Computed values

InGaZnO₄ in a low-density amorphous state at 5.24 g/cm³, Ga atom (bonded to 4 O; 2.76 Å from the defect) at an O vacancy (charge +2; the missing O was bonded to 2 Ga and 1 Zn; nearest metals Zn at 1.7 Å, Ga at 2.6 Å, Ga at 2.8 Å, Ga at 3.6 Å and Ga at 3.7 Å) | LAK on r2SCAN geometries (remark: such values missed their lab check; a learned potential made the glass; includes a lasting rearrangement of the glass) | quadrupole interaction constant C_Q of the ⁷¹Ga nucleus: 16.4 MHz